Mg8RuRh3Ir2Au2 [Pm, No. 6] by optB88-vdW (remark: doubtful: it includes the strain energy of another functional's geometry) => enthalpy of mixing ΔH_mix from the R-3m end members Mg4Rh2IrAu and Mg4Ru2IrAu 0.623 meV per atom